Computed values

HgCdTe2 in P-4m2, interstitial N / r²SCAN+rVV10, against HSE06's band edges / EC − ED 0.27 eV / min(ET − EV, EC − ET) for the deepest defect level 0.27 eV
GaAl3P4 in P-43m, Cu on Al's site / r²SCAN, against HSE06's band edges / EC − ED 2.10 eV / min(ET − EV, EC − ET) for the deepest defect level 0.90 eV
wolframite-type MgMoO4, copper in an interstitial position (Cu_i) / r²SCAN, against HSE06's band edges / EC − ED 0.66 eV / min(ET − EV, EC − ET) for the deepest defect level 1.45 eV
Ba3Mo2O9 in R-3c, lithium in an interstitial position (Li_i) / r²SCAN, against HSE06's band edges / EC − ED 0.85 eV / min(ET − EV, EC − ET) for the deepest defect level 0.85 eV
CdZn2Se3 in Cc, Sn on Se's site / r²SCAN+rVV10, against HSE06's band edges / EC − ED 1.06 eV / defect acceptor level above the valence band edge 1.37 eV / min(ET − EV, EC − ET) for the deepest defect level 1.01 eV / defect PL peak position 0.57 eV / classical capture barrier 0.17 eV
InS in Pnnm, zinc-on-indium substitution (ZnIn) / r²SCAN, against HSE06's band edges / EC − ED 1.58 eV / defect acceptor level above the valence band edge 0.62 eV / min(ET − EV, EC − ET) for the deepest defect level 0.62 eV
alpha-Ga4GeO8, ruthenium-on-germanium substitution (RuGe) / r²SCAN, against HSE06's band edges / EC − ED 2.48 eV / defect acceptor level above the valence band edge 3.67 eV / min(ET − EV, EC − ET) for the deepest defect level 1.77 eV
Cd2SnSiP4 in I-4, manganese-on-silicon substitution (MnSi) / r²SCAN, against HSE06's band edges / EC − ED 1.44 eV / defect acceptor level above the valence band edge 0.79 eV / min(ET − EV, EC − ET) for the deepest defect level 0.79 eV / defect PL peak position 0.99 eV / classical capture barrier 1.44 eV
Cd5Se4S in P3m1, phosphorus-on-sulfur substitution (PS) / r²SCAN+rVV10, against HSE06's band edges / EC − ED 1.51 eV / defect acceptor level above the valence band edge 0.43 eV / min(ET − EV, EC − ET) for the deepest defect level 0.43 eV
alpha-BiNbO4, sulfur in an interstitial position (S_i) / r²SCAN, against HSE06's band edges / EC − ED 1.86 eV / defect acceptor level above the valence band edge 2.58 eV / min(ET − EV, EC − ET) for the deepest defect level 1.86 eV
geikielite (MgTiO3), antimony-on-titanium substitution (SbTi) / r²SCAN, against HSE06's band edges / EC − ED 1.00 eV / min(ET − EV, EC − ET) for the deepest defect level 1.00 eV
keatite (SiO2) in P4_32_12, chromium-on-silicon substitution (CrSi) / r²SCAN, against HSE06's band edges / EC − ED 5.49 eV / defect acceptor level above the valence band edge 4.98 eV / min(ET − EV, EC − ET) for the deepest defect level 2.59 eV / defect PL peak position 3.44 eV / classical capture barrier 1.93 eV
monoclinic LaTaO4, zirconium-on-tantalum substitution (ZrTa) / r²SCAN, against HSE06's band edges / EC − ED 3.92 eV / defect acceptor level above the valence band edge 1.10 eV / min(ET − EV, EC − ET) for the deepest defect level 1.10 eV
YAB (YAl3(BO3)4), vacancy on the oxygen sublattice (VO) / r²SCAN, against HSE06's band edges / EC − ED 3.35 eV / min(ET − EV, EC − ET) for the deepest defect level 3.35 eV
Ag2Ga2SeS3 in C2, titanium-on-gallium substitution (TiGa) / r²SCAN, against HSE06's band edges / EC − ED 0.78 eV / min(ET − EV, EC − ET) for the deepest defect level 0.78 eV / defect PL peak position 1.00 eV / classical capture barrier 0.98 eV
Sn3GeO8 in Immm, V on Sn's site / r²SCAN, against HSE06's band edges / EC − ED 1.52 eV / min(ET − EV, EC − ET) for the deepest defect level 1.36 eV
MgGeO3 in Pbca, copper-on-magnesium substitution (CuMg) / r²SCAN, against HSE06's band edges / EC − ED 3.70 eV / defect acceptor level above the valence band edge 4.18 eV / min(ET − EV, EC − ET) for the deepest defect level 1.29 eV
alpha-Y2Si2O7, tellurium in an interstitial position (Te_i) / r²SCAN, against HSE06's band edges / EC − ED 3.23 eV / defect acceptor level above the valence band edge 4.25 eV / min(ET − EV, EC − ET) for the deepest defect level 3.23 eV
ZrSnO4 in Cmmm, copper-on-tin substitution (CuSn) / r²SCAN, against HSE06's band edges / EC − ED 3.30 eV / defect acceptor level above the valence band edge 0.59 eV / min(ET − EV, EC − ET) for the deepest defect level 1.61 eV
AgGaTeSe in I2_12_12_1, zinc in an interstitial position (Zn_i) / r²SCAN+rVV10, against HSE06's band edges / EC − ED 0.35 eV / min(ET − EV, EC − ET) for the deepest defect level 0.35 eV
Cd3BeS4 in I-42m, Ga on Be's site / a hydrogen-like model (on r²SCAN's band mass) (remark: a hydrogen-like estimate) / EC − ED 0.04 eV / min(ET − EV, EC − ET) for the deepest defect level 0.04 eV
BaGe2O5 in Cmce, selenium in an interstitial position (Se_i) / r²SCAN, against HSE06's band edges / EC − ED 1.58 eV / min(ET − EV, EC − ET) for the deepest defect level 1.58 eV
4H-SiC in P63mc, Se on Si's site / r²SCAN, against HSE06's band edges / EC − ED 0.82 eV / defect acceptor level above the valence band edge 2.88 eV / min(ET − EV, EC − ET) for the deepest defect level 1.11 eV
K2NiF4-type Ca2SiO4, lithium in an interstitial position (Li_i) / r²SCAN, against HSE06's band edges / EC − ED 0.33 eV / min(ET − EV, EC − ET) for the deepest defect level 0.33 eV
α-Ge3N4, cobalt-on-germanium substitution (CoGe) / r²SCAN, against HSE06's band edges / EC − ED 3.16 eV / defect acceptor level above the valence band edge 1.56 eV / min(ET − EV, EC − ET) for the deepest defect level 1.56 eV / defect PL peak position 1.84 eV / classical capture barrier 2.11 eV
CuAu-ordered InGaP2, manganese-on-indium substitution (MnIn) / r²SCAN, against HSE06's band edges / EC − ED 1.68 eV / defect acceptor level above the valence band edge 0.55 eV / min(ET − EV, EC − ET) for the deepest defect level 0.55 eV
Ba2Cu2S3 in C2/m, zinc in an interstitial position (Zn_i) / r²SCAN+rVV10, against HSE06's band edges / EC − ED 1.18 eV / min(ET − EV, EC − ET) for the deepest defect level 0.33 eV
Al2CO in R-3m, iron-on-aluminum substitution (FeAl) / r²SCAN, against HSE06's band edges / EC − ED 1.30 eV / defect acceptor level above the valence band edge 1.27 eV / min(ET − EV, EC − ET) for the deepest defect level 0.49 eV
SrBi2O4 in C2/m, Fe on Bi's site / r²SCAN+rVV10, against HSE06's band edges / EC − ED 2.29 eV / defect acceptor level above the valence band edge 2.60 eV / min(ET − EV, EC − ET) for the deepest defect level 1.44 eV / defect PL peak position 1.41 eV / classical capture barrier 0.57 eV
Hf3ZrO8 in P-1, carbon in an interstitial position (C_i) / r²SCAN, against HSE06's band edges / EC − ED 2.10 eV / min(ET − EV, EC − ET) for the deepest defect level 2.18 eV
Ag3AsS4 in Pmn21, Hf on As's site / r²SCAN, against HSE06's band edges / EC − ED 1.51 eV
Sn3S4 in C2/m, interstitial Cd / a hydrogen-like model (on r²SCAN+rVV10's band mass) (remark: a hydrogen-like estimate) / EC − ED 0.00 eV / min(ET − EV, EC − ET) for the deepest defect level 0.01 eV